Relaxed structures from a DFT study of interstitial H near the interface of GeO2 on Ge(110)

They can include metastable forms and reference structures, such as a clean host or a free molecule. Learned potentials proposed many of the starting structures, and made any amorphous part.

A periodic cell (Ge127H5O71, net moment 1 μB), relaxed in r2SCAN:
203
Lattice="11.3532 0 0 0 12.0419 0 -0.2367 0.3268 27.2834" pbc="T T T"
Ge 2.777 2.111 0.684
Ge 8.459 6.122 0.716
Ge 1.338 0.141 0.842
Ge 2.61 6.169 0.753
Ge 2.651 10.079 0.788
Ge 8.399 10.125 0.774
Ge 7.077 0.124 0.901
Ge 8.643 1.959 0.937
Ge 7.238 3.983 0.862
Ge 1.321 4.074 0.876
Ge 1.181 8.139 1.021
Ge 7.056 8.115 1.003
Ge 4.246 2.119 2.702
Ge 4.223 6.097 2.699
Ge 5.583 0.07 2.821
Ge 5.71 4.098 2.808
Ge 9.875 6.102 2.791
Ge 4.158 10.104 2.797
Ge 9.822 10.155 2.809
Ge -0.012 0.061 2.894
Ge 9.985 2.093 2.941
Ge -0.011 4.127 2.927
Ge 5.612 8.107 2.945
Ge 11.216 8.144 3.022
Ge 7.006 0.067 4.836
Ge 2.816 2.11 4.755
Ge 2.846 6.118 4.789
Ge 8.478 6.069 4.83
Ge 2.776 10.108 4.833
Ge 8.447 10.121 4.831
Ge 1.402 0.082 4.876
Ge 8.454 2.071 4.859
Ge 1.417 4.123 4.897
Ge 7.043 4.086 4.866
Ge 1.377 8.098 4.92
Ge 7.073 8.074 4.886
Ge 5.6 0.114 6.844
Ge 4.206 2.134 6.804
Ge 4.261 6.178 6.831
Ge 9.876 10.109 6.844
Ge 9.893 2.093 6.854
Ge -0.035 4.107 6.88
Ge 5.638 4.139 6.867
Ge 9.889 6.104 6.866
Ge -0.046 8.109 6.907
Ge 4.145 10.165 6.859
Ge -0.049 12.123 6.865
Ge 5.786 8.325 6.973
H 6.761 9.686 6.962
Ge 2.775 2.109 8.816
Ge 2.817 6.135 8.842
Ge 7.066 12.115 8.819
Ge 8.485 2.085 8.858
Ge 1.381 4.133 8.886
Ge 7.067 4.089 8.867
Ge 8.507 6.078 8.919
Ge 1.358 8.103 8.91
Ge 2.754 10.124 8.871
Ge 8.489 10.101 8.887
Ge 1.352 12.141 8.882
Ge 7.103 8.073 9.053
Ge 4.213 2.092 10.804
Ge 5.625 4.099 10.845
Ge 4.243 10.105 10.821
Ge 5.633 12.126 10.794
Ge 9.913 2.134 10.86
Ge -0.025 4.136 10.913
Ge 4.208 6.095 10.878
Ge -0.023 8.117 10.936
Ge 9.915 10.115 10.877
Ge -0.049 12.141 10.903
Ge 9.872 6.118 10.982
Ge 5.633 8.094 11.027
Ge 7.158 12.132 12.698
Ge 2.796 2.072 12.806
Ge 8.462 2.136 12.822
Ge 1.372 4.075 12.931
Ge 6.942 4.099 12.903
Ge 2.805 6.096 12.899
Ge 1.467 8.141 12.901
Ge 2.922 10.145 12.856
Ge 8.496 10.082 12.869
Ge 1.429 12.086 12.857
Ge 8.376 6.109 12.992
Ge 6.989 8.148 13.117
Ge 5.87 0.26 14.708
Ge 9.865 1.949 14.815
Ge 4.198 2.03 14.802
Ge -0.027 8.075 14.837
Ge -0.051 12.012 14.804
Ge 11.197 4.01 14.884
Ge 5.453 4.136 14.905
Ge 9.908 6.086 14.925
Ge 9.896 10.041 14.857
Ge 4.374 10.369 14.865
Ge 4.147 6.233 14.973
Ge 5.52 8.248 15.223
O 7.031 0.364 16.099
O 3.077 1.629 16.136
O 6.771 3.968 16.098
H 9.009 10.03 16.103
O 3.115 10.688 16.069
O 2.991 6.204 16.331
O 0.846 4.076 16.361
O 0.806 8.141 16.414
O 0.765 11.949 16.386
O 9.089 6.37 16.496
Ge 8.471 1.238 16.683
Ge 2.461 12.15 16.753
O 6.126 8.133 16.908
H 6.338 11.426 17.218
Ge 2.036 7.298 17.297
O 5.615 10.876 17.591
O 11.137 1.928 17.765
Ge 6.924 3.709 17.818
O 9.224 12.067 17.757
O 8.025 2.378 17.947
Ge 0.25 3.585 17.928
O 2.967 8.544 18.077
Ge 9.152 5.831 18.155
Ge 6.101 9.334 18.216
O 10.264 4.543 18.475
O 7.569 5.16 18.536
O 2.744 12.254 18.463
O 5.433 3.204 18.577
O 1.304 6.336 18.557
Ge 10.422 0.725 18.827
O 7.727 9.304 18.868
O 1.553 3.601 19.075
O 9.493 7.136 19.276
O 0.143 11.519 19.403
O 3.838 5.296 19.453
Ge 2.097 5.167 19.601
O 5.093 9.099 19.624
Ge 3.38 8.881 19.743
Ge 1.827 11.706 19.842
Ge 4.8 3.95 20.023
Ge 8.269 8.131 20.038
O 9.898 1.667 20.188
O 6.922 7.101 20.446
O 2.44 10.184 20.414
O 3.151 7.608 20.903
O 3.67 3.065 20.993
O 6.173 4.355 21.014
O 1.946 0.826 21.134
O 1.513 5.406 21.222
O 7.534 0.693 21.316
O 8.78 8.959 21.499
O 4.683 0.49 21.637
Ge 6.681 5.888 21.649
Ge 9.002 1.573 21.659
Ge 3.342 1.584 21.844
Ge 1.976 6.907 21.971
O 8.659 3.203 22.105
O 0.547 7.89 22.167
O 6.279 10.381 22.217
Ge 6.237 12.133 22.316
O 5.33 6.49 22.593
O 8.079 5.727 22.698
Ge 7.711 9.531 22.782
O 10.023 0.97 22.936
O -0.002 10.52 22.99
O 2.869 1.888 23.498
Ge 8.619 4.25 23.481
O 2.678 6.472 23.512
Ge 0.232 8.9 23.549
O 8.537 10.751 23.693
Ge 10.104 11.491 23.747
O 7.21 8.263 23.85
O 6.393 0.775 23.923
Ge 5.728 7.359 24.041
O 10.198 4.518 24.179
O 4.564 3.894 24.34
O 10.129 8.368 24.404
O 4.426 8.425 24.556
O 7.443 3.752 24.684
O 1.559 8.741 24.709
Ge 3.062 3.088 24.757
O 1.758 4.264 24.824
Ge 2.035 7.055 25.015
H 3.986 12.291 24.974
O 0.199 2.143 25.161
Ge 0.073 3.899 25.258
Ge 5.937 4.461 25.25
O 6.094 6.196 25.281
Ge 5.455 12.208 25.291
O 10.507 11.631 25.43
O 0.439 6.377 25.473
O 5.985 10.54 25.574
Ge 10.433 7.448 25.868
Ge 4.753 9.375 26.002
O 3.242 2.297 26.314
Ge 10.862 1.046 26.355
O 9.062 6.531 26.403
O 3.083 6.752 26.376
O 3.373 10.286 26.56
O 5.927 1.005 26.744
O 9.329 1.832 26.756
H 9.031 10.416 26.809
O 5.713 4.061 26.927
O 11.103 4.234 26.96
O 10.917 8.536 27.149
O 5.404 8.301 27.191

A periodic cell (Ge127H5O71, net moment 1 μB), relaxed in r2SCAN:
203
Lattice="11.3532 0 0 0 12.0419 0 -0.2367 0.3268 27.2834" pbc="T T T"
Ge 2.769 2.12 0.678
Ge 8.464 6.13 0.722
Ge 1.34 0.143 0.842
Ge 2.626 6.173 0.75
Ge 2.659 10.085 0.791
Ge 8.404 10.122 0.766
Ge 7.086 0.132 0.879
Ge 8.649 1.968 0.935
Ge 7.241 3.993 0.866
Ge 1.321 4.087 0.872
Ge 1.198 8.137 1.014
Ge 7.055 8.121 1.021
Ge 4.237 2.138 2.689
Ge 4.229 6.111 2.712
Ge 5.568 0.089 2.778
Ge 5.712 4.109 2.813
Ge 9.869 6.105 2.808
Ge 4.163 10.106 2.802
Ge 9.841 10.129 2.79
Ge -0.012 0.05 2.892
Ge 10 2.097 2.932
Ge -0.002 4.126 2.931
Ge 5.628 8.12 2.978
Ge 11.236 8.125 3.014
Ge 7.054 0.129 4.728
Ge 2.842 2.083 4.762
Ge 8.471 2.131 4.842
Ge 2.839 6.097 4.795
Ge 8.457 6.128 4.848
Ge 2.774 10.1 4.835
Ge 8.463 10.163 4.802
Ge 1.402 0.078 4.871
Ge 1.423 4.108 4.904
Ge 7.04 4.129 4.872
Ge 1.373 8.093 4.929
Ge 7.039 8.149 4.965
Ge 4.269 1.996 6.798
Ge 4.229 6.074 6.841
Ge 9.862 10.144 6.839
H 6.855 10.416 6.849
Ge 5.901 11.736 6.848
Ge -0.041 0.091 6.865
Ge 9.889 2.098 6.854
Ge 5.628 4.048 6.869
Ge -0.038 4.105 6.88
Ge 9.885 6.115 6.867
Ge 11.292 8.123 6.911
Ge 4.125 10.045 6.867
Ge 5.615 8.09 6.962
Ge 2.802 2.078 8.795
Ge 2.798 6.104 8.845
Ge 7.113 0.14 8.928
Ge 8.504 2.145 8.878
Ge 1.378 4.108 8.883
Ge 7.062 4.128 8.865
Ge 8.485 6.133 8.903
Ge 1.349 8.092 8.912
Ge 2.743 10.112 8.877
Ge 8.493 10.142 8.899
Ge 1.351 12.137 8.887
Ge 7.059 8.137 8.962
Ge 4.197 2.108 10.814
Ge 5.622 4.106 10.845
Ge 4.241 10.111 10.82
Ge 5.615 12.147 10.837
Ge 9.921 2.137 10.877
Ge -0.024 4.135 10.911
Ge 4.207 6.106 10.872
Ge -0.013 8.099 10.95
Ge 9.921 10.087 10.879
Ge -0.056 12.128 10.902
Ge 9.858 6.122 10.967
Ge 5.642 8.106 10.988
Ge 7.16 12.134 12.721
Ge 2.78 2.083 12.811
Ge 8.459 2.141 12.83
Ge 1.366 4.093 12.934
Ge 6.937 4.104 12.905
Ge 2.816 6.101 12.903
Ge 1.476 8.142 12.912
Ge 8.494 10.078 12.866
Ge 2.923 10.152 12.856
Ge 1.421 12.089 12.857
Ge 8.375 6.111 12.986
Ge 6.983 8.149 13.094
Ge 5.871 0.264 14.727
Ge 4.191 2.032 14.801
Ge 9.862 1.954 14.822
Ge -0.029 8.079 14.84
Ge -0.057 12.013 14.806
Ge 11.193 4.018 14.887
Ge 5.452 4.135 14.91
Ge 9.903 6.092 14.923
Ge 9.89 10.042 14.857
Ge 4.373 10.373 14.867
Ge 4.152 6.235 14.978
Ge 5.522 8.25 15.213
O 7.018 0.385 16.127
O 3.07 1.627 16.134
O 6.772 3.958 16.099
H 9.003 10.031 16.103
O 3.111 10.684 16.069
O 2.987 6.211 16.329
O 0.848 4.08 16.359
O 0.796 8.142 16.421
O 0.761 11.943 16.387
O 9.081 6.378 16.492
Ge 8.471 1.246 16.694
Ge 2.457 12.148 16.753
O 6.135 8.138 16.897
H 6.329 11.435 17.239
Ge 2.032 7.302 17.298
O 5.608 10.874 17.599
O 11.143 1.929 17.763
Ge 6.926 3.713 17.822
O 9.225 12.073 17.765
Ge 0.251 3.588 17.927
O 8.035 2.39 17.959
O 2.961 8.55 18.077
Ge 9.151 5.836 18.151
Ge 6.104 9.331 18.212
O 10.26 4.544 18.465
O 7.566 5.17 18.532
O 2.744 12.255 18.461
O 5.434 3.207 18.579
O 1.302 6.338 18.558
Ge 10.429 0.728 18.83
O 7.73 9.304 18.864
O 1.55 3.605 19.076
O 9.498 7.138 19.272
O 0.148 11.52 19.406
O 3.837 5.299 19.451
Ge 2.096 5.171 19.603
O 5.097 9.083 19.619
Ge 3.383 8.88 19.742
Ge 1.832 11.707 19.843
Ge 4.801 3.956 20.023
Ge 8.274 8.133 20.035
O 9.914 1.675 20.192
O 6.929 7.104 20.449
O 2.453 10.188 20.417
O 3.151 7.608 20.901
O 3.671 3.071 20.994
O 6.174 4.361 21.013
O 1.95 0.828 21.134
O 1.512 5.409 21.224
O 7.547 0.686 21.299
O 8.789 8.962 21.494
O 4.69 0.495 21.619
Ge 9.008 1.574 21.656
Ge 6.685 5.891 21.652
Ge 3.348 1.586 21.841
Ge 1.977 6.91 21.972
O 8.648 3.2 22.107
O 0.55 7.895 22.17
O 6.284 10.378 22.203
Ge 6.244 12.13 22.295
O 5.334 6.495 22.595
O 8.082 5.727 22.701
Ge 7.717 9.532 22.776
O 10.024 0.974 22.937
O 0.005 10.526 22.994
O 2.883 1.887 23.498
Ge 8.62 4.248 23.483
O 2.683 6.476 23.511
Ge 0.238 8.905 23.552
O 8.54 10.752 23.687
Ge 10.107 11.494 23.747
O 7.215 8.265 23.846
O 6.402 0.77 23.901
Ge 5.734 7.364 24.043
O 10.202 4.514 24.174
O 4.569 3.9 24.342
O 10.135 8.375 24.407
O 4.435 8.43 24.563
O 7.447 3.755 24.69
O 1.567 8.745 24.711
Ge 3.067 3.09 24.755
O 1.761 4.265 24.819
Ge 2.042 7.058 25.014
H 4 12.289 24.967
O 0.208 2.145 25.164
Ge 0.077 3.9 25.255
Ge 5.941 4.466 25.255
O 6.101 6.202 25.284
Ge 5.471 12.207 25.274
O 10.504 11.635 25.431
O 0.444 6.381 25.469
O 5.996 10.54 25.578
Ge 10.439 7.453 25.87
Ge 4.761 9.378 26.01
O 3.245 2.3 26.314
Ge 10.864 1.048 26.355
O 9.066 6.541 26.408
O 3.094 6.747 26.37
O 3.382 10.295 26.563
O 5.967 1.021 26.708
O 9.335 1.842 26.753
H 9.017 10.405 26.788
O 5.715 4.069 26.932
O 11.104 4.245 26.955
O 10.929 8.541 27.149
O 5.401 8.308 27.209

A periodic cell (Ge127H5O71, charge -1), relaxed in r2SCAN:
203
Lattice="11.3532 0 0 0 12.0419 0 -0.2367 0.3268 27.2834" pbc="T T T"
Ge 2.754 2.112 0.672
Ge 8.435 6.112 0.699
Ge 2.583 6.164 0.738
Ge 1.309 0.147 0.837
Ge 7.213 3.973 0.84
Ge 2.617 10.081 0.771
Ge 8.371 10.118 0.753
Ge 7.034 0.112 0.873
Ge 8.601 1.937 0.892
Ge 1.286 4.071 0.863
Ge 7.025 8.107 0.929
Ge 1.148 8.136 1.012
Ge 4.223 2.117 2.688
Ge 4.205 6.089 2.674
Ge 5.559 0.066 2.805
Ge 5.695 4.091 2.794
Ge 9.837 6.095 2.78
Ge 4.135 10.099 2.77
Ge 9.773 10.14 2.804
Ge 11.293 0.051 2.876
Ge 9.928 2.074 2.897
Ge 11.28 4.097 2.894
Ge 5.603 8.107 2.864
Ge 11.18 8.135 3.013
Ge 2.795 2.087 4.741
Ge 2.765 6.049 4.717
Ge 1.363 0.081 4.843
Ge 6.987 0.093 4.821
Ge 8.443 2.088 4.849
Ge 8.44 6.108 4.829
Ge 7.021 8.12 4.829
Ge 2.744 10.118 4.8
Ge 8.416 10.147 4.847
Ge 1.348 4.076 4.851
Ge 7.027 4.105 4.855
Ge 1.366 8.084 4.898
Ge 5.413 8.102 6.621
Ge 5.604 0.085 6.833
Ge 4.196 2.109 6.796
Ge 4.131 6.068 6.753
Ge 9.887 10.104 6.841
Ge 4.137 10.153 6.792
Ge 9.89 2.091 6.85
Ge -0.043 4.106 6.877
Ge 5.628 4.112 6.859
Ge 9.878 6.11 6.866
Ge -0.039 8.098 6.898
Ge -0.041 12.122 6.865
H 6.241 8.081 8.042
Ge 2.786 2.103 8.819
Ge 2.815 6.124 8.844
Ge 7.074 12.121 8.815
Ge 8.491 2.094 8.857
Ge 1.381 4.124 8.893
Ge 7.074 4.116 8.862
Ge 1.371 8.103 8.903
Ge 2.801 10.102 8.855
Ge 8.566 10.153 8.921
Ge 1.386 12.127 8.878
Ge 8.579 6.064 8.969
Ge 7.339 8.112 9.361
Ge 4.23 2.093 10.815
Ge 5.652 4.094 10.848
Ge 4.283 10.088 10.832
Ge 5.651 12.122 10.796
Ge 9.938 2.142 10.855
Ge 0.008 4.13 10.939
Ge 4.253 6.101 10.873
Ge 0.005 8.125 10.944
Ge 9.973 10.15 10.903
Ge 0.017 12.16 10.922
Ge 9.914 6.118 11.017
Ge 5.693 8.094 11.122
Ge 7.176 12.125 12.702
Ge 2.853 2.084 12.847
Ge 8.482 2.131 12.814
Ge 1.424 4.081 12.947
Ge 6.967 4.103 12.912
Ge 2.859 6.107 12.912
Ge 1.504 8.146 12.904
Ge 2.967 10.145 12.879
Ge 8.519 10.076 12.866
Ge 1.489 12.106 12.876
Ge 8.398 6.12 13.01
Ge 7.013 8.158 13.217
Ge 5.879 0.232 14.709
Ge 9.894 1.947 14.799
Ge 4.25 2.038 14.838
Ge 0.007 8.074 14.843
Ge 9.933 10.046 14.849
Ge -0.008 12.015 14.808
Ge 11.221 4.015 14.88
Ge 5.478 4.162 14.918
Ge 9.929 6.09 14.941
Ge 4.412 10.32 14.896
Ge 4.196 6.285 14.996
Ge 5.636 8.241 15.377
O 7.054 0.341 16.092
O 6.811 4.033 16.109
H 9.045 10.031 16.096
O 3.157 10.671 16.104
O 3.145 1.619 16.186
O 3.012 6.203 16.34
O 0.851 4.078 16.373
O 0.842 8.158 16.424
O 0.805 11.972 16.395
O 9.12 6.372 16.526
Ge 8.484 1.234 16.656
Ge 2.503 12.139 16.77
O 6.064 8.154 17.128
Ge 2.069 7.307 17.303
H 6.361 11.462 17.267
O 5.642 10.968 17.715
O 9.22 12.066 17.745
O 11.122 1.938 17.777
Ge 6.955 3.721 17.816
O 8.044 2.38 17.923
Ge 0.254 3.59 17.937
O 2.999 8.541 18.108
Ge 9.174 5.843 18.186
Ge 6.083 9.421 18.356
O 10.306 4.575 18.532
O 2.744 12.216 18.491
O 5.458 3.206 18.565
O 7.605 5.147 18.579
O 1.325 6.347 18.563
Ge 10.397 0.733 18.826
O 7.715 9.397 19.007
O 1.576 3.593 19.062
O 9.487 7.171 19.292
O 0.105 11.522 19.408
O 3.85 5.289 19.461
Ge 2.108 5.162 19.592
O 5.044 9.221 19.749
Ge 3.347 8.896 19.784
Ge 1.788 11.692 19.847
Ge 4.81 3.935 20.01
Ge 8.269 8.148 20.083
O 9.864 1.67 20.188
O 6.908 7.113 20.442
O 2.338 10.154 20.44
O 3.126 7.596 20.915
O 3.687 3.032 20.971
O 6.168 4.35 21.016
O 1.913 0.825 21.128
O 1.509 5.378 21.212
O 7.498 0.687 21.307
O 4.641 0.437 21.639
Ge 6.664 5.892 21.638
O 8.783 8.913 21.579
Ge 8.967 1.565 21.654
Ge 3.323 1.564 21.827
Ge 1.944 6.884 21.965
O 8.623 3.194 22.103
O 0.501 7.848 22.151
O 6.276 10.363 22.233
Ge 6.209 12.114 22.309
O 5.307 6.493 22.572
O 8.059 5.729 22.691
Ge 7.696 9.516 22.832
O 9.987 0.956 22.928
O -0.053 10.496 22.95
O 2.835 1.882 23.474
Ge 8.59 4.248 23.474
O 2.647 6.456 23.505
Ge 0.184 8.879 23.517
O 8.509 10.75 23.736
Ge 10.084 11.479 23.743
O 6.349 0.786 23.905
O 7.168 8.254 23.894
Ge 5.681 7.349 24.034
O 10.175 4.513 24.157
O 4.538 3.868 24.314
O 10.089 8.356 24.388
O 4.369 8.423 24.506
Ge 3.029 3.077 24.736
O 7.418 3.748 24.677
O 1.519 8.74 24.672
O 1.73 4.258 24.797
H 3.933 12.292 24.933
Ge 2.002 7.06 24.998
O 0.173 2.136 25.133
Ge 0.048 3.891 25.236
Ge 5.901 4.441 25.236
O 6.039 6.175 25.262
Ge 5.398 12.211 25.263
O 10.536 11.617 25.411
O 0.41 6.374 25.451
O 5.933 10.543 25.516
Ge 10.402 7.439 25.854
Ge 4.709 9.373 25.952
Ge 10.847 1.042 26.339
O 3.201 2.287 26.291
O 9.036 6.513 26.38
O 3.048 6.764 26.357
O 3.338 10.278 26.537
O 5.857 0.989 26.728
O 9.296 1.808 26.711
H 9.028 10.449 26.803
O 5.676 4.046 26.911
O 11.075 4.221 26.936
O 5.411 8.267 27.075
O 10.889 8.53 27.129

A periodic cell (Ge127H5O71, charge +1), relaxed in r2SCAN:
203
Lattice="11.3532 0 0 0 12.0419 0 -0.2367 0.3268 27.2834" pbc="T T T"
Ge 2.768 2.114 0.669
Ge 8.452 6.125 0.695
Ge 2.612 6.178 0.742
Ge 1.33 0.141 0.832
Ge 7.238 3.986 0.845
Ge 2.643 10.084 0.773
Ge 8.39 10.125 0.765
Ge 7.078 0.128 0.887
Ge 8.644 1.962 0.926
Ge 1.323 4.085 0.86
Ge 1.176 8.141 1.013
Ge 7.052 8.116 1.002
Ge 4.246 2.131 2.68
Ge 4.228 6.105 2.693
Ge 5.571 0.079 2.802
Ge 5.713 4.106 2.794
Ge 9.851 6.1 2.784
Ge 4.17 10.094 2.776
Ge 9.807 10.146 2.807
Ge -0.011 0.05 2.891
Ge 10.011 2.102 2.914
Ge -0.008 4.141 2.911
Ge 5.628 8.11 2.961
Ge 11.197 8.132 3.007
Ge 2.814 2.103 4.725
Ge 7.073 0.115 4.759
Ge 8.496 2.128 4.834
Ge 2.837 6.096 4.772
Ge 8.465 6.108 4.836
Ge 2.747 10.078 4.781
Ge 1.403 0.077 4.878
Ge 1.406 4.113 4.885
Ge 7.04 4.114 4.853
Ge 1.35 8.065 4.908
Ge 7.045 8.117 4.941
Ge 8.455 10.136 4.853
Ge 5.868 0.441 6.84
Ge 4.163 2.176 6.8
Ge 4.205 6.091 6.836
Ge 9.896 10.118 6.843
Ge -0.043 0.089 6.863
Ge 9.903 2.103 6.851
Ge -0.03 4.111 6.878
Ge 5.653 4.123 6.868
Ge 9.88 6.098 6.864
Ge -0.054 8.097 6.908
Ge 3.98 9.768 6.862
H 4.908 11.136 6.924
Ge 5.683 8.035 6.968
Ge 2.773 2.091 8.84
Ge 7.14 0.123 8.894
Ge 8.534 2.14 8.883
Ge 1.363 4.109 8.898
Ge 7.067 4.111 8.881
Ge 2.798 6.099 8.863
Ge 8.498 6.11 8.914
Ge 1.321 8.056 8.93
Ge 2.713 10.076 8.924
Ge 8.494 10.109 8.862
Ge 1.349 12.125 8.878
Ge 7.07 8.103 8.995
Ge 4.212 2.096 10.821
Ge 4.248 10.092 10.833
Ge 5.621 12.128 10.805
Ge 9.933 2.134 10.891
Ge -0.025 4.138 10.929
Ge 5.627 4.099 10.857
Ge 4.209 6.092 10.882
Ge 9.896 10.095 10.877
Ge -0.052 12.121 10.904
Ge 9.848 6.107 10.988
Ge -0.044 8.097 10.96
Ge 5.641 8.09 11.009
Ge 7.152 12.125 12.707
Ge 2.783 2.067 12.814
Ge 8.458 2.128 12.835
Ge 1.373 4.081 12.942
Ge 6.937 4.091 12.918
Ge 2.808 6.097 12.904
Ge 1.466 8.14 12.912
Ge 2.929 10.141 12.872
Ge 8.483 10.072 12.872
Ge 1.423 12.073 12.863
Ge 8.37 6.1 13.005
Ge 6.981 8.137 13.115
Ge 5.865 0.259 14.72
Ge 9.861 1.946 14.827
Ge 4.186 2.023 14.811
Ge -0.03 8.073 14.849
Ge -0.062 12.007 14.81
Ge 11.195 4.006 14.894
Ge 5.444 4.126 14.918
Ge 9.908 6.083 14.935
Ge 9.889 10.036 14.858
Ge 4.382 10.362 14.888
Ge 4.14 6.224 14.981
Ge 5.514 8.232 15.232
O 7.029 0.371 16.101
O 3.06 1.617 16.135
O 6.766 3.952 16.101
H 8.99 10.025 16.095
O 3.095 10.679 16.057
O 2.963 6.198 16.315
O 0.847 4.062 16.365
O 0.801 8.146 16.424
O 0.754 11.935 16.389
O 9.081 6.372 16.496
Ge 8.469 1.238 16.696
Ge 2.449 12.139 16.759
O 6.126 8.098 16.909
H 6.341 11.402 17.212
Ge 2.028 7.292 17.303
O 5.611 10.831 17.532
O 11.13 1.918 17.763
Ge 6.92 3.705 17.826
O 9.218 12.061 17.761
Ge 0.243 3.575 17.933
O 8.024 2.378 17.957
O 2.979 8.528 18.073
Ge 9.145 5.83 18.157
Ge 6.102 9.311 18.21
O 10.25 4.533 18.461
O 7.559 5.163 18.532
O 2.743 12.238 18.464
O 5.427 3.197 18.577
O 1.295 6.327 18.558
Ge 10.42 0.716 18.832
O 7.728 9.298 18.859
O 1.54 3.593 19.083
O 9.492 7.132 19.276
O 3.83 5.287 19.444
O 0.142 11.508 19.401
Ge 2.09 5.159 19.604
O 5.094 9.105 19.621
Ge 3.383 8.874 19.742
Ge 1.824 11.695 19.846
Ge 4.793 3.946 20.023
Ge 8.27 8.13 20.037
O 9.902 1.661 20.192
O 6.919 7.105 20.444
O 2.436 10.171 20.413
O 3.16 7.598 20.899
O 3.664 3.063 20.995
O 6.168 4.356 21.009
O 1.944 0.817 21.134
O 1.512 5.402 21.226
O 7.535 0.69 21.315
O 8.78 8.96 21.496
O 4.682 0.488 21.638
Ge 6.678 5.888 21.644
Ge 9.001 1.573 21.66
Ge 3.339 1.579 21.842
Ge 1.98 6.905 21.968
O 8.655 3.204 22.101
O 0.555 7.893 22.161
O 6.277 10.377 22.22
Ge 6.237 12.13 22.313
O 5.33 6.488 22.595
O 8.075 5.73 22.696
Ge 7.711 9.528 22.78
O 10.014 0.976 22.945
O 0 10.526 22.984
O 2.866 1.883 23.498
Ge 8.618 4.253 23.476
O 2.68 6.472 23.511
Ge 0.236 8.905 23.539
O 8.537 10.745 23.696
Ge 10.102 11.489 23.742
O 6.397 0.767 23.924
O 7.212 8.264 23.856
Ge 5.732 7.359 24.039
O 10.197 4.524 24.177
O 4.564 3.892 24.336
O 10.134 8.37 24.395
O 4.43 8.425 24.56
Ge 3.061 3.087 24.749
O 7.446 3.759 24.686
O 1.557 8.747 24.709
O 1.76 4.266 24.831
Ge 2.038 7.062 25.009
H 3.986 12.279 24.97
O 0.201 2.145 25.159
Ge 0.071 3.902 25.25
Ge 5.936 4.463 25.243
O 6.086 6.2 25.29
Ge 5.455 12.202 25.286
O 10.506 11.627 25.428
O 0.446 6.38 25.483
O 5.988 10.538 25.599
Ge 10.436 7.453 25.857
Ge 4.749 9.373 26.005
Ge 10.857 1.045 26.341
O 3.24 2.295 26.311
O 9.065 6.534 26.395
O 3.086 6.766 26.374
O 3.363 10.287 26.552
O 5.921 1.007 26.741
O 9.324 1.828 26.748
H 9.044 10.42 26.814
O 5.71 4.056 26.921
O 11.1 4.233 26.956
O 10.909 8.538 27.149
O 5.374 8.316 27.227
